At the r2SCAN+rVV10 level, the etch step *Ti + *OH + HF(g) + NH3(g) → *Ti-F + H2O(g) + NH3(g) (HF turning OH into H2O, with NH3 as the proton's relay, with its F going to Ti) on tetragonal-phase SrTiO3(001), SrO-terminated and hydroxylated (3.3 Sr–OH–Sr bridges and 3.3 lattice OH per nm²) (periodic surface cell, 1.21 nm² in area) (remark: the saddle covers only a later part of the step; the surface is metastable, as it has a lower form) shows a r(Ti-F) at the TS, bond formed of 2.65 Å, a r(N-H) at the TS, bond formed of 1.01 Å, a r(O-H) at the TS, bond formed of 0.97 Å, a F-H separation at the saddle point (bond broken in the reaction) of 2.74 Å, a N-H separation at the saddle point (bond broken in the reaction) of 2.04 Å and an O-Sr interatomic distance at the saddle point, shorter of two bonds the reaction breaks of 2.62 Å.